Calculated properties

Cd3HgGe2Te8 (space group C2) was studied in DFT-HSE06, where its hole mass (harmonic mean over directions) equals 0.295 m_e and its energy of mixing from Hg2GeTe4 and Cd2GeTe4 in the I-42m structure equals 0.533 meV/atom.